DFT results

Si-I, interstitial Ti, charge 0, spin 1, about C3v symmetry, nucleus: Si with 4 Si at 2.34 to 2.35 Å, 4.52 Å from the atom with the most spin, mean of 6 alike; HSE06 hybrid DFT (remark: the ground state is unsure; the isotropic part lacks core polarization); eigenvalue of A(²⁹Si) closest to zero -4.86 MHz; ²⁹Si hyperfine parameter A_2 (principal values ordered by magnitude) -4.98 MHz; largest-magnitude principal value of the ²⁹Si hyperfine tensor -5.46 MHz
sinoite (Si2N2O), P on the Si site next to P on the Si site, charge +1, spin 1/2, about C1 symmetry, nucleus: Si with 1 O at 1.61 Å and 3 N at 1.71 to 1.75 Å, 3.01 Å from the atom with the most spin; HSE06 hybrid DFT (remark: this charge is never the stable one; the isotropic part lacks core polarization); eigenvalue of A(²⁹Si) closest to zero -14.6 MHz; ²⁹Si hyperfine parameter A_2 (principal values ordered by magnitude) -15.0 MHz; largest-magnitude principal value of the ²⁹Si hyperfine tensor -19.8 MHz
zinc-blende SiGe (F-43m), Ir on Si's site, an ordered alloy, charge 0, spin 1/2, about C3v symmetry, nucleus: Si with 4 Ge at 2.39 to 2.40 Å, 4.03 Å from the atom with the most spin, mean of 3 alike; HSE06 hybrid DFT (remark: the isotropic part lacks core polarization); eigenvalue of A(²⁹Si) closest to zero -39.2 MHz; ²⁹Si hyperfine parameter A_2 (principal values ordered by magnitude) -40.4 MHz; largest-magnitude principal value of the ²⁹Si hyperfine tensor -56.3 MHz
monoclinic HfO2 (P21/c), Si on Hf's site next to interstitial Cu, charge +2, spin 1/2, about C1 symmetry, nucleus: Si with 5 O at 1.65 to 1.84 Å and 1 Cu at 2.52 Å, part of the defect, 2.52 Å from the atom with the most spin; HSE06 hybrid DFT (remark: the isotropic part lacks core polarization); eigenvalue of A(²⁹Si) closest to zero 5.34 MHz; ²⁹Si hyperfine parameter A_2 (principal values ordered by magnitude) 7.02 MHz; largest-magnitude principal value of the ²⁹Si hyperfine tensor 7.12 MHz
4H-SiC, interstitial F next to Sc on the Si site, 4H polytype, charge +1, spin 1/2, on the quasi-cubic site of Si, about Cs symmetry, nucleus: Si with 4 C at 1.86 to 1.89 Å, 4.47 Å from the atom with the most spin, mean of 2 alike; HSE06 hybrid DFT (remark: rough, as it's sensitive to the k-mesh; the isotropic part lacks core polarization); eigenvalue of A(²⁹Si) closest to zero -0.05 MHz; ²⁹Si hyperfine parameter A_2 (principal values ordered by magnitude) -0.28 MHz; largest-magnitude principal value of the ²⁹Si hyperfine tensor -7.66 MHz
zinc blende GaAs, Si on the Ga site next to N on the As site, charge 0, spin 1/2, about Cs symmetry, nucleus: Si with 1 N at 1.83 Å and 3 As at 2.45 to 2.46 Å, part of the defect and with the most spin; HSE06 hybrid DFT (remark: this charge is never the stable one; probably depends on the cell's size; the isotropic part lacks core polarization); eigenvalue of A(²⁹Si) closest to zero -332 MHz; ²⁹Si hyperfine parameter A_2 (principal values ordered by magnitude) -333 MHz; largest-magnitude principal value of the ²⁹Si hyperfine tensor -338 MHz
Hf1 O4 Si1 (I4_1/amd), Fe on the Hf site, charge -1, spin 5/2, about D2d symmetry, nucleus: Si with 4 O at 1.61 to 1.64 Å, 2.99 Å from the atom with the most spin, mean of 2 alike; HSE06 hybrid DFT (remark: the isotropic part lacks core polarization); eigenvalue of A(²⁹Si) closest to zero 0.17 MHz; ²⁹Si hyperfine parameter A_2 (principal values ordered by magnitude) 1.56 MHz; largest-magnitude principal value of the ²⁹Si hyperfine tensor 1.88 MHz